TaNb4 (Fmmm); vdW-DF-cx; density of states N(E) averaged over approximately EF ± 0.2 eV: 1.488 states/eV per atom
Cu5Ge2 (R-3m); DFT-PBE; density of states N(E) averaged over approximately EF ± 0.2 eV: 0.324 states/eV per atom
AlPN2 (P-6m2), on the lattice of AlBN2; r2SCAN+rVV10; density of states N(E) averaged over approximately EF ± 0.2 eV: 0.301 states/eV per atom; average Fermi velocity: 7.167 10⁵ m/s
Ti3Pb3S2O2 (C2); LAK; density of states N(E) averaged over approximately EF ± 0.2 eV: 0.390 states/eV per atom; spin polarisation in the vicinity of the Fermi level: 0.32 %; maximum site-projected spin moment: 0.898 μB
ordered Zr₀.₅Ti₀.₅SSe (Pm); PBE+D3(BJ) (remark: doubtful); density of states N(E) averaged over approximately EF ± 0.2 eV: 0.132 states/eV per atom
AlVN (P4/nmm); DFT-PBE; density of states N(E) averaged over approximately EF ± 0.2 eV: 0.575 states/eV per atom
ordered Hf₀.₅Zr₀.₂₅Ti₀.₂₅Si (Pm), (100) in-plane biaxial strain of +0.75%; DFT-PBEsol; density of states N(E) averaged over approximately EF ± 0.2 eV: 0.260 states/eV per atom; energy difference ΔE with respect to the unstrained lattice: 1.769 meV/atom; average in-plane stress (tensile positive): 2.385 GPa
Ni₂NbZr (Pm); DFT-PBEsol; density of states N(E) averaged over approximately EF ± 0.2 eV: 1.099 states/eV per atom; average Fermi velocity: 1.889 10⁵ m/s
titanium nitride (Fm3̄m), in the HfN lattice; DFT-PBE; density of states N(E) averaged over approximately EF ± 0.2 eV: 0.581 states/eV per atom; average Fermi velocity: 5.499 10⁵ m/s
MoNbCSi (P3m1); DFT-PBEsol; density of states N(E) averaged over approximately EF ± 0.2 eV: 0.699 states/eV per atom; average Fermi velocity: 2.752 10⁵ m/s; free-carrier plasma energy averaged over all directions: 3.651 eV; intraband plasma energy for polarisation parallel to the basal plane: 3.592 eV; Drude ħω_p (c-axis component): 3.766 eV; mean ρ0 × λ over crystal directions: 11.97 10⁻¹⁶ Ω m²
InGaNAs (Pmm2); DFT (LDA); density of states N(E) averaged over approximately EF ± 0.2 eV: 0.241 states/eV per atom; average Fermi velocity: 5.219 10⁵ m/s
indium nitride (P6̄m2); DFT (LDA); density of states N(E) averaged over approximately EF ± 0.2 eV: 0.169 states/eV per atom; average Fermi velocity: 4.137 10⁵ m/s; energy relative to wurtzite: 544.7 meV/atom
monoclinic tungsten diphosphide, (001) in-plane biaxial strain of -1.5%; DFT-PBE; density of states N(E) averaged over approximately EF ± 0.2 eV: 0.267 states/eV per atom; energy difference ΔE with respect to the unstrained lattice: 7.712 meV/atom; average in-plane stress (tensile positive): -5.627 GPa
CuO (P42/mmc); RPBE; density of states N(E) averaged over approximately EF ± 0.2 eV: 0.572 states/eV per atom; average Fermi velocity: 2.893 10⁵ m/s
ZrSi2 (Fddd), on the lattice of TiSi2; DFT-PBEsol; density of states N(E) averaged over approximately EF ± 0.2 eV: 0.316 states/eV per atom
Al₂CuAgNi₂ (Amm2), (001) in-plane biaxial strain of +2.4%; TPSS; density of states N(E) averaged over approximately EF ± 0.2 eV: 0.401 states/eV per atom
CuMg₂O₃ (Immm); PW91; density of states N(E) averaged over approximately EF ± 0.2 eV: 0.114 states/eV per atom
BiSbSeTe2 (Imm2), +0.75% uniaxial strain along [100]; PBE+D3(BJ); density of states N(E) averaged over approximately EF ± 0.2 eV: 0.615 states/eV per atom
Sn₂Au₃Co₃ (R3̄m); AM05; density of states N(E) averaged over approximately EF ± 0.2 eV: 1.002 states/eV per atom; spin polarisation in the vicinity of the Fermi level: -59.32 %; maximum site-projected spin moment: 1.685 μB
ReWS₄ (P6̄m2), under 1 GPa; DFT-PBE; density of states N(E) averaged over approximately EF ± 0.2 eV: 0.495 states/eV per atom; spin polarisation in the vicinity of the Fermi level: 28.65 %; maximum site-projected spin moment: 0.488 μB
VCoTe₄ (Cmmm); TPSS; density of states N(E) averaged over approximately EF ± 0.2 eV: 0.919 states/eV per atom
WMoTe4, sheet, +4% biaxial strain in its plane; revPBE (remark: doubtful); density of states N(E) averaged over approximately EF ± 0.2 eV: 0.200 states/eV per atom
face-centered cubic copper, under 9 GPa; DFT-PBEsol; density of states N(E) averaged over approximately EF ± 0.2 eV: 0.289 states/eV per atom; average Fermi velocity: 11.02 10⁵ m/s; H − H_hcp: -11.35 meV/atom
cubic perovskite NbSrO₃, (110) in-plane biaxial strain of -1.5%; DFT-PBEsol; density of states N(E) averaged over approximately EF ± 0.2 eV: 0.229 states/eV per atom; energy difference ΔE with respect to the unstrained lattice: 5.944 meV/atom; average in-plane stress (tensile positive): -4.888 GPa
SnAu₂Ag (R3m), in the AgCu₂Sn lattice; DFT-PBE; density of states N(E) averaged over approximately EF ± 0.2 eV: 0.219 states/eV per atom
ordered Hf₀.₂Ti₀.₈N (Immm); DFT-PBEsol; density of states N(E) averaged over approximately EF ± 0.2 eV: 0.393 states/eV per atom
BiCuOTe (P4/nmm), uniaxial strain ε = +1.5% along [001]; DFT-PBE (remark: doubtful); density of states N(E) averaged over approximately EF ± 0.2 eV: 0.107 states/eV per atom
NiAs-type molybdenum mononitride (P6₃/mmc), (0001) in-plane biaxial strain of +0.75%; DFT-PBEsol; density of states N(E) averaged over approximately EF ± 0.2 eV: 0.466 states/eV per atom; average Fermi velocity: 7.043 10⁵ m/s; energy difference ΔE with respect to the unstrained lattice: 2.104 meV/atom; average in-plane stress (tensile positive): 5.114 GPa
Ni3Ir (Pmm2), on the lattice of Ru3Ir; DFT (r2SCAN); density of states N(E) averaged over approximately EF ± 0.2 eV: 1.262 states/eV per atom; average Fermi velocity: 2.349 10⁵ m/s; spin polarisation in the vicinity of the Fermi level: -60.21 %; maximum site-projected spin moment: 0.952 μB
VKRb₂F₆ (Fm3̄m); DFT (r2SCAN); density of states N(E) averaged over approximately EF ± 0.2 eV: 0.758 states/eV per atom; spin polarisation in the vicinity of the Fermi level: 100 %; maximum site-projected spin moment: 1.876 μB
ruthenium monosilicide (Fm3̄m); DFT-PBEsol (remark: doubtful); density of states N(E) averaged over approximately EF ± 0.2 eV: 0.254 states/eV per atom; average Fermi velocity: 2.979 10⁵ m/s
Hg2PbP2 (P-4m2); DFT (LDA); density of states N(E) averaged over approximately EF ± 0.2 eV: 0.481 states/eV per atom; polycrystalline shear modulus in the Voigt-Reuss-Hill approximation: 20.38 GPa; Young's modulus (Voigt–Reuss–Hill average): 56.37 GPa; elastic stiffness c11: 109.9 GPa; elastic stiffness c12: 71.21 GPa; elastic stiffness c13: 58.79 GPa